DFT results

Task: estimate the PBEsol ΔSCF on r²SCAN+rVV10 geometries result for a W atom (bonded to 6 F, and to N of the surface) of intact adsorbed WF6 on bare GaN(10-10) (coverage 1.01 per nm²) (remark: its lab check passed, but had no case like this; partly dissociated, with a bond stretched by over 18%; its calibration, in a metal, may not carry over; less sure, as electrons probably drifted into a level that the hole pulls down; functionals disagree widely; less sure for a transition metal in a compound).
Answer: W 4f7/2 binding energy (referenced to the vacuum level of the adsorbate-free surface, calibrated to one measured line) 40.89 eV

Q: What does PBEsol ΔSCF on r²SCAN+rVV10 geometries give for a surface W atom (bonded to 10 W, and to C and Ni of the adsorbate; level with the adsorbate-free surface's top heavy atom; one of 2 alike) beside the adsorbed product of the step Ni(CO)4 → Ni(CO)3* + CO* on bare W(110) (coverage 0.88 per nm²) (remark: its lab check passed, but had no case like this; the product may have lower forms)?
A: The W 4f7/2 core-level binding energy relative to E$_{F}$ (calibrated against one experimental peak) is 31.17 eV and the XPS chemical shift of W 4f7/2 from the substrate component is -0.22 eV.

Q: What does LAK ΔSCF on r²SCAN geometries give for a W atom (bonded to 1 H at 1.81 Å and 8 W at 2.64 to 3.33 Å; bonded to the added H; in the electrode's outer plane that the polarization points away from) at interstitial H (1.5 Å into the orthorhombic Hf0.5Zr0.5O2 from the electrode's outer plane that the polarization points away from) in a stack of W(001)/orthorhombic Hf$_{0.5}$Zr$_{0.5}$O$_{2}$/W(001) stack (remark: atoms' shifts narrowly missed their lab check; one small model of the interface)?
A: The W 4f7/2 BE (vs. E$_{F}$, calibrated to one measured line) is 30.76 eV and the W 4f binding energy shift with respect to the average peak position within the electrode without the defect is -0.25 eV.

Q: What does r²SCAN ΔSCF on r²SCAN+rVV10 geometries give for a W atom (in a molecule with no bond to the surface; bonded to 6 C) of intact adsorbed W(CO)6 on amorphous InGaZnO4 with 6.9 OH per nm² (coverage 0.86 per nm²) (remark: its lab check passed, but had no case like this; one small patch, and a learned potential made the glass; the surface is metastable, as it has a lower form; its calibration, in a metal, may not carry over; less sure for a transition metal in a compound)?
A: The W 4f7/2 binding energy (referenced to the vacuum level of the adsorbate-free surface, calibrated to one measured line) is 36.92 eV.

Task: estimate the PBEsol ΔSCF on r²SCAN+rVV10 geometries result for a W atom (in F5W; bonded to 5 F, and to Al of the surface) of the adsorbed product of the step WF6 → WF5* + F* on pristine aluminum (111) substrate (adsorbed at a surface density of 0.91 × 10¹⁴ per cm²) (remark: its lab check passed, but had no case like this; its calibration, in a metal, may not carry over; the product may have lower forms; less sure for a transition metal in a compound).
Answer: W 4f7/2 core-level binding energy relative to E$_{F}$ (calibrated against one experimental peak) 32.71 eV

Task: estimate the PBEsol ΔSCF on r²SCAN+rVV10 geometries result for a W atom (in Cl5W; bonded to 5 Cl, and to O of the surface) of reacted WCl6 (split into Cl5W (on Hf and O) and Cl (on Hf)) on hydroxylated ($\bar{1}$11) face of monoclinic-phase HfO$_{2}$ bearing 2.3 terminal and 2.3 bridging OH groups per square nanometer (adsorbed at a surface density of 0.76 × 10¹⁴ per cm²) (remark: its lab check passed, but had no case like this; its calibration, in a metal, may not carry over; other products may be lower; less sure, as electrons probably drifted into a level that the hole pulls down; functionals disagree widely; less sure for a transition metal in a compound).
Answer: W 4f7/2 binding energy (referenced to the vacuum level of the adsorbate-free surface, calibrated to one measured line) 40.54 eV

Task: estimate the PBEsol ΔSCF on r²SCAN+rVV10 geometries result for a W atom (in Cl3HOW; bonded to O and 3 Cl, and to 3 O of the surface) of the adsorbed product of the step O-WCl4* + H2O → O-WCl3(OH)* + HCl (earlier: WCl5 binds at O-H and loses Cl as HCl) on hydroxylated alpha-phase Al$_{2}$O$_{3}$ (0001) with 15.3 × 10¹⁴ bridging OH groups per cm² (adsorbed at a surface density of 0.73 × 10¹⁴ per cm²) (remark: its lab check passed, but had no case like this; its calibration, in a metal, may not carry over; the product may have lower forms; about the mean of a spin-split line; less sure for a transition metal in a compound).
Answer: W 4f7/2 binding energy (referenced to the vacuum level of the adsorbate-free surface, calibrated to one measured line) 38.37 eV

Q: What does PBEsol ΔSCF on r²SCAN+rVV10 geometries give for a W atom (in F4W; bonded to 4 F, and to Rh of the surface) of the adsorbed product of the step WF5* → WF4* + F* (earlier: WF6 dissociates at its bond to F) on bare Rh(111) (coverage 1.01 per nm²) (remark: its lab check passed, but had no case like this; its calibration, in a metal, may not carry over; the product may have lower forms; less sure for a transition metal in a compound)?
A: The W 4f7/2 core-level binding energy relative to E$_{F}$ (calibrated against one experimental peak) is 33.92 eV.